compound	symmetry	system	theory	remark	result
the aqueous cleavage of the Ta-O bond of TaO(OH)2-OTaO(OH)2 (a cluster model of Ta2O5) by H2O2 (keeping its O-O bond)	-	3 further explicit waters, etchant at 1 mol/L, a path on which the metal first binds the new group	ωB97M-V/C-PCM//B3LYP-D4	this method missed its lab check; in ωB97M-V/SMD it lies below a neighboring minimum, so is no barrier from that side; includes the metal's uptake of water; the metal may hold too few waters; forms with a further bridge, which can be much lower, were left out	Gibbs energy of the second transition state relative to the separated reactants (H transfer, 25 °C) -146.0 kJ/mol
SiH2(SiH3)-H + H2O2 + HCl reaction in water oxidizing the Si-H bond (silicon cluster model)	-	3 additional explicit water molecules, 1 M preassociated etchant, single-step oxidation	LC-ωPBE-D3(BJ)/SMD//B3LYP-D4	this method missed its lab check; the change with temperature is unreliable	log10 of the Eyring rate per bond in s⁻¹ (80 °C, 1 mol/L of preassociated etchant) -13.0
Al(CH3)2Cl adsorbed on Al/Ni-terminated NiAl(110) precovered with 2.4 dmap per nm²	-	1.64 nm² cell, dmap: 1-dimethylamino-2-propoxide	rev-vdW-DF2	this method missed its lab check on clean surfaces; the layer has a lower arrangement that the search missed	adsorption energy (negative if bound) -0.65 eV
2H-AlN	-	hafnium dopant on an aluminum site paired with a gallium dopant on an aluminum site, charge 0, spin 1/2, about C1 symmetry, nucleus: N with 4 Al at 1.87 to 1.90 Å, 3.56 Å from the atom with the most spin	PBEsol on HSE06 geometries	the sign means little, as η is near 1	quadrupole coupling eQVzz/h of ¹⁴N 0.10 MHz
wurtzite-phase GaN in which phosphorus occupies 8.33% of the anion positions	-	fully relaxed Ga48P4N44 supercell, single-domain	HSE06	not checked against measurements	piezoelectric constant e33 0.69 C/m²; piezoelectric constant e31 -0.33 C/m²; piezoelectric constant e15 -0.24 C/m²; piezoelectric constant e31,f of a clamped film -0.50 C/m²
amorphous In-Ga-Zn oxide (In:Ga:Zn = 4:1:1)	-	In atom (bonded to 6 O; to 5 O without the defect; 3.54 Å from the defect) at interstitial H (charge +1; as a hydroxyl; nearest metals Zn at 2.5 Å, In at 2.6 Å, In at 2.6 Å, In at 3.3 Å and Zn at 3.4 Å)	HSE06 on r²SCAN geometries	such values missed their lab check, which had only other elements; a learned potential made the glass; the sign means little, as η is near 1	quadrupole coupling C_Q of ¹¹⁵In 234 MHz
ordered Hf0.5Zr0.5O2	#7	chromium dopant on a hafnium site, polar orthorhombic phase, Hf and Zr in alternate (001) planes, charge 0, spin 1, about C1 symmetry, nucleus: Hf with 7 O at 2.03 to 2.40 Å, 3.48 Å from the atom with the most spin	r²SCAN on HSE06 geometries	-	net spin on the atom (in its Voronoi cell) 0.001 electrons
the reaction AlH(dmap)* → AlH* + dmap* on Ni(111)	-	dmap: 1-dimethylamino-2-propoxide	r²SCAN+rVV10//rev-vdW-DF2	this method puts whole depositions too far uphill	reaction energy (each species adsorbed separately) -0.30 eV